We ran r2SCAN molecular dynamics on one impact of a neutral 15 eV Ar atom on GaN(0001) partially Cl-terminated, 3 Cl to every 4 top-layer Ga (normal incidence, impact parameters 1.42 Å to Cl (1.8 Å above the surface) and 0.16 Å to Ga (0.1 Å below), slab at 0 K, depth measured from the topmost host atom, positive inward) (remark: one trajectory, not a mean) and found that its distance between the projectile and the closest atom at time 1.3 fs is 3.69 Å, its distance between the projectile and the closest atom at time 8.9 fs is 3.10 Å, its distance between the projectile and the closest atom at time 16.6 fs is 2.55 Å, its distance between the projectile and the closest atom at time 24.7 fs is 2.13 Å, its distance between the projectile and the closest atom at time 30.3 fs is 2.04 Å and its distance between the projectile and the closest atom at time 34.4 fs is 2.12 Å.

We ran rev-vdW-DF2 on solid Ca(C5Me5)2(C4H10O) (C4H10O has SMILES CCOCC) (molecular crystal, space group P212121, 4 formula units per primitive cell, hypothetical packing copied from the Sr analogue, an ordered model of a disordered crystal) and found that its mean bond length ⟨d(Ca–O)⟩ is 2.424 Å, its mean bond length ⟨d(Ca–C)⟩ is 2.678 Å, its shortest non-bonded C...H distance between molecules is 2.44 Å, its intermolecular d_min(H···H) is 2.08 Å and its intermolecular d_min(C···C) is 3.40 Å.

When the surface reaction CH3OH_ads → CH2OH_ads + H_ads on Ru(0001) with 5.9 × 10¹⁴ cm⁻² of preadsorbed O (surface cell area 1.02 nm²) is calculated with rev-vdW-DF2 (remark: this method missed its lab check on clean surfaces' barriers; the barrier may be too high, as the path starts above the reactants' lowest state; any barrier to entering the layer is left out), the transition-state energy relative to the gas-phase reactant is -0.01 eV.

When the nearest metal to an H on metal at an O vacancy holding one H (charge -1; with two electrons trapped on metals) in amorphous In-Ga-Zn oxide (In:Ga:Zn = 4:1:1) is calculated with LAK on r2SCAN geometries (remark: such values missed their lab check; a learned potential made the glass; most sites may ionize in a larger cell; some sites include a lasting rearrangement of the glass; most sites are probably less stable than at charge +1), the zinc-67 quadrupolar coupling magnitude C_Q averaged across 6 sites where the atom is zinc is 23.6 MHz, the smallest absolute ⁶⁷Zn quadrupole coupling constant C_Q among 6 sites occupied by Zn is 18.4 MHz, the upper end of the range of ⁶⁷Zn C_Q magnitudes across 6 sites occupied by zinc is 33.1 MHz and the spread (1 s.d.) in the absolute value of the nuclear quadrupole coupling constant C_Q of ⁶⁷Zn among 6 sites where the atom is zinc is 5.5 MHz.

We ran PBEsol on r2SCAN+rVV10 geometries on a freestanding ZrO2 membrane with (101) faces and 8 cation layers, derived from the polar oIII polymorph (Pca2_1) (polar axis along c, 1×2 cell, F⁻ adsorption on the positive face and F-for-O substitution on the negative face, 1 of each per 74 Å² cell) (remark: not checked against measurements; includes the effect of the field from its faces' net charge; the bare film is only metastable) and found that its formation energy per surface charge pair from the bare film and HF, with H2O as byproduct (negative values are favorable) is -4.714 eV.

When a free-standing 0.68 nm thick (111) film of Pt (space group Fm-3m) (3 atomic layers, with 7.5 N atoms/nm² adsorbed in an ordered layer on the top face, 300 K, current along [10-1]) is calculated with PBEsol + non-self-consistent spin-orbit coupling (remark: not checked against measurements), the ballistic conductance per unit width is 7.60 G₀/nm, the conductance per unit cross-section in the ballistic limit is 0.868 ×10¹⁵ S/m², the Sharvin conductance per unit area relative to the bulk value is 0.492, the electrical conductivity normalized to the bulk value for the same constant relaxation time is 0.309 and the ballistic conductance normalised by that of the bare film for the same transport direction is 0.542.

We ran HSE06 on substitutional Zr on the Al site adjacent to substitutional Zn on the Al site (Zr_Al–Zn_Al) in alpha-alumina (charge -1, spin 1/2, about C1 symmetry, nucleus: O with 3 Al at 1.81 to 1.94 Å and 1 Zr at 2.10 Å, 2.1 Å from the atom with the most spin) and found that its ¹⁷O principal hyperfine coupling constant (smallest in magnitude) is 6.23 MHz, its ¹⁷O HFC principal value Aii (second largest in magnitude) is 6.67 MHz, its principal component of A(¹⁷O) with the largest absolute value is -10.3 MHz and its core-polarization contribution to the ¹⁷O isotropic hyperfine coupling constant is 2.76 MHz.

We ran LAK on r2SCAN geometries on a Ga atom (bonded to 4 O; 3.16 Å from the defect) (the higher in coupling of 2 such) at an O vacancy with two H 4.2 and 7.2 Å away (charge +2; as one H on metal and a hydroxyl; the missing O was bonded to 3 Ga; the metals nearest to the vacant site are Ga at 1.9 Å, Ga at 2.2 Å, Ga at 2.3 Å, Ga at 3.0 Å and Ga at 3.0 Å) in In-Ga-O in the amorphous phase (In:Ga at. ratio 1:5) (remark: such values missed their lab check; a learned potential made the glass) and found that its quadrupole interaction constant C_Q of the ⁷¹Ga nucleus is 17.6 MHz.

When the reaction Pt(CH3)3(Cp)* → Pt(CH3)3* + (Cp)* on Si-terminated PtSi(011) (axes b < a < c) precovered with 3.8 N(CH3)2 per nm² (surface cell area 1.58 nm²) is calculated with r2SCAN+rVV10//rev-vdW-DF2 (remark: the same calculation in rev-vdW-DF2 missed its lab check on clean surfaces' barriers; the clean surface's value is doubtful; DFT didn't follow the whole path; it binds differently on the clean surface), the change in transition-state energy from the clean surface, with both energies relative to the gas is 0.72 eV.

When the reaction O-BiCl2* + Sb(SiMe3)3 → O-BiCl(Sb(SiMe3)2)* + SiMe3Cl (ligand swap with a co-reactant; following O-H* + BiCl3 → O-BiCl2* + HCl; the grafted Bi is bonded to one O of the surface) on alpha-cristobalite SiO2 (101) surface, single silanol coverage 4.9 /nm² (1.63 nm² surface cell) is calculated with RPBE//r2SCAN+rVV10 (remark: not checked against measurements), the activation energy from the adsorbed state is 0.85 eV, the ΔE‡ measured from the infinitely separated reactants is 1.22 eV, the reverse barrier from the adsorbed products is 1.19 eV and the overall activation energy, largest rise from any state to a later one, with desorption included is 1.22 eV.

When interstitial Ni in 3C-SiC (space group F-43m) (charge +1, 1 unpaired electron, no free-carrier scattering) is calculated with HSE06 (partly with r2SCAN force constants) + T-matrix and Boltzmann transport (remark: the same calculation in r2SCAN missed its lab check on dopants that give free carriers; the defect's scattering is probably a little low; leaves out scattering by the defect's spin or reorientation; may not be converged in the phonon mesh), the kL (300 K, defect conc. 1e17 cm⁻³) is 537 W/(m·K), the lattice thermal conductivity (LTC) with 1 × 10^18 defects/cm^3 at T = 300 K is 509 W/(m·K), the lattice thermal conductivity at 300 K for a defect concentration of 1 × 10¹⁹ cm⁻³ is 406 W/(m·K) and the κph (T = 300 K, N_def = 1 × 10²⁰ cm⁻³) is 215 W/(m·K).

When a freestanding Hf0.5Zr0.5O2 membrane with (010) faces and 6 cation layers, derived from the polar oIII polymorph (Pca2_1) (polar axis c, Hf and Zr in alternate planes, 2×1 cell, bare, doped with 1 La for Hf and 1 interstitial H per 53 Å² cell, dopants in the outermost cation layer) is calculated with r2SCAN on r2SCAN+rVV10 geometries (remark: the same calculation in r2SCAN+rVV10 missed its lab check; the doped film is only metastable with the dopants in the middle; includes a lasting rearrangement of the host with the dopants in the middle), the dopant segregation energy (mid-film reference, negative when segregation is favored) is -1.760 eV per La.